{"formula": "Ti4S3Se3Te2", "sg": "P3m1", "xc": "rVV10", "volume [Å³ per atom]": 23}
{"formula": "Mg4RbSb3", "sg": "No. 123", "case": "at 2 GPa", "xc": "optB86b-vdW", "volume [Å³ per atom]": 29}
{"formula": "Sn3Ti2S10", "sg": "No. 164", "xc": "LDA", "volume [Å³ per atom]": 20}
{"formula": "Al6GaCuLa2", "sg": "No. 99", "xc": "HISS", "volume [Å³ per atom]": 20}